Ga at the Σ5 (210)[001] symmetric tilt grain boundary in fcc Ag, one solute atom per 0.75 nm²
functional: r²SCAN
remark: not checked against measurements
E(solute at its most stable site on either fracture surface) − E(solute on a substitutional site in bulk Ag): -0.30 eV